r2SCAN meta-GGA gives a (20-1)-oriented surface of Ce11O20 (cerium oxide) (P-1) a work function of 3.7 eV.

r2SCAN meta-GGA gives intermetallic SrLa5In6(001) surface (Immm) a work function of 3.1 eV.

r2SCAN meta-GGA gives intermetallic Na5Ca2(10-17) surface (R-3m) a work function of 2.9 eV.

r2SCAN meta-GGA gives a (10-1)-oriented surface of Zr5TaC6 (zirconium tantalum carbide) (C2/m) a work function of 3.7 eV.